Calculated properties

formula & system & method & remark & result \\
\hline
decomposition C2H5* → CH3* + CH2* on MoSi2(110) (tetragonal, Mo/Si-terminated) & - & r2SCAN+rVV10//rev-vdW-DF2 & not checked against measurements & reaction energy relative to isolated adsorbed species, without coadsorbate interactions -0.13 eV \\
wurtzite AlN with Li on 12.5% of the cation sites and Si on 25% of the cation sites & stress-free, one quasi-random Al30Si12Li6N48 cell & r2SCAN+rVV10 & - & average Bader charge per Si atom 3.15 e \\
oxidation of the Si–Ge bond in the SiGe cluster model SiH2(GeH3)-GeH3 by HO2⁻ in water & 6 further explicit waters, etchant at 1 mol/L, multistep oxidation & ωB97M-V/C-PCM//B3LYP-D4 & this method missed its lab check & Gibbs free energy of the reactant complex relative to the separated reactants at 25 °C 33.7 kJ mol⁻¹; ΔG‡(TS1) vs. separated reactants (Si–O formation, 25 °C) 30.4 kJ mol⁻¹; free energy of the adduct intermediate relative to the isolated reactants at 25 °C 11.1 kJ mol⁻¹; G(TS2) − G(separated reactants) at 25 °C (TS2: Ge–O formation, Si–Ge and O–O cleavage, H transfer) 50.3 kJ mol⁻¹; ΔG of the product complex vs. separated reactants (25 °C) -418.4 kJ mol⁻¹ \\
glassy Y2O3 & reaction Y-O + HCl → Y-Cl + H-O of one molecule with one Y-O bond, at one 2.22 Å bond picked as typical, with the attacked Y bonded to 6 O, and the leaving O to 4 Y at angles of 104°, 106° and 135° to the bond & PBE0-D3(BJ) on r2SCAN+rVV10 geometries & a learned potential made the glass & calculated supercell bandgap at the Γ point prior to insertion of the molecule 5.95 eV \\
nitrogen dangling bond with three Ga neighbours plus an added F atom, near the interface of SiO2 grown on the polar faces of Al0.25Ga0.75N & 1.1 Å into the Al0.25Ga0.75N from interface 2, the N face, (000-1), of Al0.25Ga0.75N against SiO2 & HSE06 & one site in one model; one charge is only metastable; a lower structure may be missing; the passivant also bonds to other atoms; a nearby site is lower; a lower state of another sort isn't counted; this method missed its lab check & E_t − E_v (+1/0), Al0.25Ga0.75N -0.32 eV \\
non-crystalline In–Ga–Zn oxide with [In]:[Ga]:[Zn] = 3:1:1 & In atom (bonded to 5 O; 3.66 Å from the defect) at an O vacancy with one H 3.4 Å away (charge -1; as H on metal; the missing O was bonded to 2 In, 1 Ga and 1 Zn; the metals nearest to the vacant site are In at 1.9 Å, In at 1.9 Å, In at 2.5 Å, Zn at 2.5 Å and Ga at 3.3 Å) & r2SCAN & not checked against measurements; a learned potential made the glass; metals trap two of the electrons, and in HSE06 such forms are almost never as stable as charge +1; without the cell's charged background, about 0.2 eV higher per unit of positive charge; with the core hole its sign may differ & In 1s BE shift (initial state only) vs. mean In BE of the defect-free film 0.27 eV; In 1s binding energy shift in the initial-state approximation, relative to the same atom without the defect -0.19 eV \\
CoCl2(10-14) with a single extra CoCl2 formula unit & reaction Co(CH3CN)2* + 2 Cl* → CoCl2(CH3CN)2(g) at the added Co atom (originally bonded to 4 Cl), 1.49 nm² cell & HSE06-D3(BJ)//r2SCAN+rVV10 & not checked against measurements & energy change on desorption of the etch product 1.97 eV \\
near-interface V_O, monoclinic HfO2(001) on amorphous SiO2 & 2.2 Å into the amorphous SiO2 from interface 1, total charge 0, reaction: among the atoms of Si-Si + HCl, a step that breaks Si-Si and Cl-H and forms Hf-Cl, Hf-O, Si-Cl, Si-O and Si-H & HISS & one path at one site in one model; a more direct path may be much lower; HSE06 and r2SCAN have different tops; not checked against measurements & E_a (forward) 1.07 eV; E_a,rev 3.56 eV \\